| formula | system | method | remark | Gibbs energy barrier at 25 °C (largest rise from the reactants or any minimum reached first) [kJ/mol] | log10 of the Eyring rate per bond in s⁻¹ (25 °C, 1 mol/L of preassociated etchant) |
|---|---|---|---|---|---|
| Si–Si scission by aqueous HF/H₃O⁺ in SiH(SiH₃)(OH)-SiH₃ (Si cluster model) | 3 additional explicit water molecules, 1 M preassociated etchant, associative pathway | DLPNO-CCSD(T)/CBS//B3LYP-D4 plus ωB97M-V/SMD solvation | this method missed its lab check | 122.6 | -8.7 |